crystal  space group  functional  result
F6Ni2Pd  P4_2/mnm, No. 136  r2SCAN+U  average on-site harmonic force constant for nickel 223 N/m; average on-site harmonic force constant for palladium 244 N/m; average on-site harmonic force constant for fluorine 122 N/m
GaIrMgTi  F-43m, No. 216  r2SCAN  average on-site harmonic force constant for magnesium 134 N/m; average on-site harmonic force constant for titanium 169 N/m; average on-site harmonic force constant for iridium 113 N/m; average on-site harmonic force constant for gallium 106 N/m
Ba2HO3Sc  I4mm, No. 107  r2SCAN  average on-site harmonic force constant for barium 104 N/m; average on-site harmonic force constant for scandium 275 N/m; average on-site harmonic force constant for oxygen 131 N/m; average on-site harmonic force constant for hydrogen 33 N/m
Cl4Cs3Rb  Cmmm, No. 65  r2SCAN+rVV10  average on-site harmonic force constant for cesium 31 N/m; average on-site harmonic force constant for rubidium 26 N/m; average on-site harmonic force constant for chlorine 27 N/m
GaO4Ta  Cmmm, No. 65  r2SCAN  average on-site harmonic force constant for gallium 237 N/m; average on-site harmonic force constant for tantalum 487 N/m; average on-site harmonic force constant for oxygen 239 N/m
LaP2Rh2  P4/nmm, No. 129  r2SCAN  average on-site harmonic force constant for lanthanum 129 N/m; average on-site harmonic force constant for rhodium 161 N/m; average on-site harmonic force constant for phosphorus 151 N/m
CV2  P-3m1, No. 164  r2SCAN  average on-site harmonic force constant for vanadium 267 N/m; average on-site harmonic force constant for carbon 308 N/m
Ag2S3Te  Cc, No. 9  r2SCAN  average on-site harmonic force constant for silver 38 N/m; average on-site harmonic force constant for tellurium 189 N/m; average on-site harmonic force constant for sulfur 104 N/m
AlNbPd2  P4/mmm, No. 123  r2SCAN  average on-site harmonic force constant for palladium 130 N/m; average on-site harmonic force constant for niobium 140 N/m; average on-site harmonic force constant for aluminum 138 N/m
HNa2O3P  P2_1/c, No. 14  r2SCAN  average on-site harmonic force constant for sodium 54 N/m; average on-site harmonic force constant for hydrogen 152 N/m; average on-site harmonic force constant for phosphorus 991 N/m; average on-site harmonic force constant for oxygen 322 N/m
Cd2P3Cl  C2/c  r2SCAN  average on-site harmonic force constant for cadmium 84 N/m; average on-site harmonic force constant for phosphorus 208 N/m; average on-site harmonic force constant for chlorine 36 N/m
ClO12Sr5V3  P6_3/m, No. 176  r2SCAN  average on-site harmonic force constant for strontium 103 N/m; average on-site harmonic force constant for vanadium 836 N/m; average on-site harmonic force constant for oxygen 232 N/m; average on-site harmonic force constant for chlorine 49 N/m